[r2SCAN+rVV10] non-crystalline SiCN hydrogenated to 39 at.% H (cell formula Si₃₆N₂₂C₂₈H₅₄), reaction Si-CH3 + CH3OH → Si-OCH3 + CH4 of one molecule with one Si-CH3 bond, pristine host without the molecule, one typical scissile bond (1.86 Å), target Si bearing 3 N and 1 C, leaving-group C attached to 3 H and 1 Si at 109°, 112° and 113° to the scissile bond (remark: the glass is a bond-switching model): Bader charge on the attacked Si atom = 3.03 e, atoms-in-molecules (AIM) net charge of the leaving carbon = -0.72 e
[r2SCAN+rVV10] porous organosilicate glass (SiCOH) with two methyl groups to three Si (modelled as Si27C18O45H54), reaction Si-CH3 + HCl → Si-Cl + CH4 of one molecule with one Si-CH3 bond, at one 1.84 Å bond picked as typical, with the attacked Si bonded to 3 O and 1 C, and the leaving C to 3 H and 1 Si at angles of 111°, 111° and 112° to the bond, with the molecule beside it, before it reacts (remark: the glass is a bond-switching model): Bader charge on the attacked Si atom = 3.17 e, atoms-in-molecules (AIM) net charge of the leaving carbon = -0.77 e, Bader charge of the molecule-derived Cl = -0.40 e, Bader charge on the transferred H atom = 0.38 e